Simulation summary

| Crystal | Symmetry | System | Method | F-Ge bond distance at the defect in the 64-site cell with one k-point [Å] |
|---|---|---|---|---|
| diamond-cubic Ge | No. 227 | pair made of a F interstitial and Sn at a substitutional site (Fᵢ–Sn(Ge)), at the measured lattice, charge +1, C1 but nearly Cs symmetry | GGA-PBEsol | 1.908 |